With PBEsol, we obtain for CsK2I2Br (Cmmm) a largest normal-mode wavenumber at the simulation cell's Brillouin-zone center of 121.4 cm^-1 and an energy relative to the composition-weighted average of CsK2Br3 and CsK2I3 in their I4/mmm forms of 18.35 meV atom⁻¹.
With PBEsol, we obtain for HfO8TiZr2 (Imm2) a largest normal-mode wavenumber at the simulation cell's Brillouin-zone center of 787.1 cm^-1 and an energy relative to the composition-weighted average of Hf3TiO8 and Zr3TiO8 in their Immm forms of -0.423 meV atom⁻¹.
Calculations on Hf3Ir6Sc2Y (Immm) with MACE-MPA-0 (machine-learned potential) yield a largest normal-mode wavenumber at the simulation cell's Brillouin-zone center of 248.0 cm^-1, a Hill-averaged Poisson ratio of 0.409, a speed of sound (longitudinal, polycrystalline) of 3.754 km/s, a transverse elastic wave velocity in the polycrystal of 1.475 km/s and a Debye temperature from elastic constants of 190.5 K.
Calculations on TaNb2Se3 (R32) with SevenNet-l3i5 (machine-learned potential) yield a largest normal-mode wavenumber at the simulation cell's Brillouin-zone center of 177.7 cm^-1.
Calculations on H2Li2OS (Pmn21) with SevenNet-l3i5 (machine-learned potential) (remark: doubtful: it relaxed to a cell whose proportions differ from the given one's by over 8%) yield a largest normal-mode wavenumber at the simulation cell's Brillouin-zone center of 3683 cm^-1 and an energy relative to the composition-weighted average of LiOH and LiSH in their Ama2 forms of 49.06 meV atom⁻¹.
Calculations on ordered In0.5Al0.5P (Cm) with PBEsol yield a largest normal-mode wavenumber at the simulation cell's Brillouin-zone center of 422.1 cm^-1.
With PET-OMat-S (machine-learned potential), we obtain for Ag4Au2In3Sn (Amm2) a largest normal-mode wavenumber at the simulation cell's Brillouin-zone center of 147.8 cm^-1.
Calculations on K2Cu2SiC3 (I4mm) with PET-OMAD-S (machine-learned potential) yield a largest normal-mode wavenumber at the simulation cell's Brillouin-zone center of 1934 cm^-1 and an energy relative to the composition-weighted average of KCuC2 and KCuSi2 in their P4/mmm forms of 137.5 meV atom⁻¹.
With MACE-MPA-0 (machine-learned potential), we obtain for CaCd2O4Sn (Pmm2) a largest normal-mode wavenumber at the simulation cell's Brillouin-zone center of 479.1 cm^-1.
With PET-MAD-S 1.6+D3(BJ) (machine-learned potential), we obtain for CsHg2Se4Tl (I222) a largest normal-mode wavenumber at the simulation cell's Brillouin-zone center of 242.1 cm^-1.
Calculations on Cs2NaLaBr2Cl4 (I4/mmm) with PBEsol yield a largest normal-mode wavenumber at the simulation cell's Brillouin-zone center of 263.3 cm^-1.
With MACE-MPA-0 (machine-learned potential), we obtain for Cs2TaBrCl3I2 (Fmm2) a largest normal-mode wavenumber at the simulation cell's Brillouin-zone center of 281.6 cm^-1 and an energy relative to the composition-weighted average of Cs2TaCl4I2 and Cs2TaBr4I2 in their I4/mmm forms of -2.643 meV atom⁻¹.
With MACE-MPA-0 (machine-learned potential), we obtain for Bi4Ca4Cl3IO8 (Cm) a largest normal-mode wavenumber at the simulation cell's Brillouin-zone center of 549.9 cm^-1.
With MACE-MPA-0 (machine-learned potential), we obtain for BaHf2O6Sr (Pm) a largest normal-mode wavenumber at the simulation cell's Brillouin-zone center of 786.6 cm^-1.
With PET-OMat-S (machine-learned potential), we obtain for HfTa3Mn2Au18 (I4mm) a largest normal-mode wavenumber at the simulation cell's Brillouin-zone center of 133.5 cm^-1 and an energy relative to the composition-weighted average of Hf2MnAu9 and Ta2MnAu9 in their P4/mmm forms of -1.270 meV atom⁻¹.
Calculations on MgHg4Se2S2Te (C2) with SevenNet-0+D3(BJ) (machine-learned potential) yield a largest normal-mode wavenumber at the simulation cell's Brillouin-zone center of 321.8 cm^-1 and an energy relative to the composition-weighted average of MgHg4S4Te and MgHg4Se4Te in their I-4m2 forms of -12.12 meV atom⁻¹.
With HSE06+D3(BJ), we obtain for As2OS (P-1) a largest normal-mode wavenumber at the simulation cell's Brillouin-zone center of 663.7 cm^-1.
Calculations on Cs2AgAuCl5F (Fmm2) with SevenNet-l3i5+D3(BJ) (machine-learned potential) yield a largest normal-mode wavenumber at the simulation cell's Brillouin-zone center of 348.4 cm^-1 and an energy relative to the composition-weighted average of Cs2AgAuF6 and Cs2AgAuCl6 in their I4/mmm forms of 14.37 meV atom⁻¹.
Calculations on ordered Hf3Te0.5S0.5 (I222) with SevenNet-l3i5 (machine-learned potential) yield a largest normal-mode wavenumber at the simulation cell's Brillouin-zone center of 216.7 cm^-1.
Calculations on AlCu6La2 (P-3m1) with PET-OMat-S (machine-learned potential) yield a largest normal-mode wavenumber at the simulation cell's Brillouin-zone center of 252.4 cm^-1.
With PET-OMAD-S (machine-learned potential), we obtain for La4RuCu2Au (Pmm2) a largest normal-mode wavenumber at the simulation cell's Brillouin-zone center of 165.5 cm^-1 and an energy relative to the composition-weighted average of La4RuCu3 and La4RuAu3 in their Pmm2 forms of 17.09 meV atom⁻¹.
Calculations on Ge5Pb3Sc4 (Cm) with PET-MAD-S 1.6 (machine-learned potential) yield a largest normal-mode wavenumber at the simulation cell's Brillouin-zone center of 229.9 cm^-1 and an energy relative to the composition-weighted average of ScGe2 and ScPb2 in their Cmcm forms of 115.0 meV atom⁻¹.
Calculations on CuGa2NiZr8 (P422) with PET-OMat-S (machine-learned potential) yield a largest normal-mode wavenumber at the simulation cell's Brillouin-zone center of 247.0 cm^-1 and an energy relative to the composition-weighted average of Zr4NiGa and Zr4CuGa in their P4/mcc forms of 6.345 meV atom⁻¹.
With PET-MAD-S 1.6 (machine-learned potential), we obtain for As4Pd3PtZr3 (Cm) a largest normal-mode wavenumber at the simulation cell's Brillouin-zone center of 233.4 cm^-1 and an energy relative to the composition-weighted average of Zr3Pt4As4 and Zr3Pd4As4 in their I-42m forms of 4.566 meV atom⁻¹.